amorphous SiO$_2$ dried to 1.4 free OH per nm², with strained Si atoms exposed, tricarbonyl(trimethylenemethane)ruthenium adsorbed on a full inhibitor layer of aniline (bound by aniline → C6H6N* + H*; 1.4 per nm²), less one molecule per cell,, 1.45 nm² supercell; HSE06-D3(BJ)//r²SCAN+rVV10 (remark: not checked against measurements; one patch of a glass that a learned potential made; the slab has a lower form); non-dissociative adsorption energy (negative if bound) -0.73 eV
bare W(110), HfCl4 adsorbed on a full inhibitor layer of butylamine (bound by BuNH2 → C4H10N* + ½ H2; 6.1 per nm²), less one molecule per cell,, 1.48 nm² cell; r²SCAN+rVV10 (remark: not checked against measurements); non-dissociative adsorption energy (negative if bound) -0.43 eV
clean ruthenium (0001) surface, HfCl4 adsorbed on a full inhibitor layer of 3-hexyne (bound by hexyne → C6H9* + ½ H2; 3.2 per nm²), less one molecule per cell,, 1.57 nm² supercell; optB88-vdW//r²SCAN+rVV10 (remark: not checked against measurements; it binds more strongly between the inhibitors); non-dissociative adsorption energy (negative if bound) -0.52 eV